Compound	Space group	Method	Heat of formation [eV atom⁻¹]	measured
Ca2Ag2SiO5	C2	r²SCAN	-2.34	-
Co3MnSe4	I-42m	r2SCAN+rVV10	-0.42	-
Sr3MgGeP4	Pc	r²SCAN	-1.01	-
HgThMoSe6	P-4	r2SCAN+rVV10	-0.56	-
Sr3HfO5	P4/nmm	r²SCAN	-3.21	-
silver antimony telluride (AgSbTe2)	P-3m1	r2SCAN+rVV10	-0.10	AgSbTe2 (Fm-3m): formation enthalpy -44.5 kJ/mol (298 K, EMF)
V3AlBi	R-3m	r2SCAN+rVV10	0.07	-
LuFe2CrO6	P1	r2SCAN+U	-2.41	-
MgNiFe2O6	P-3m1	r2SCAN+U	-1.58	-
ZrAsF	Pc	r2SCAN+rVV10	-2.34	-
silicon disulfide (SiS2)	P42/nmc	r²SCAN	-0.69	SiS2 (Ibam): formation enthalpy -250.6 kJ/mol (298 K)
Mn5AgGe4	P31m	r²SCAN	-0.09	-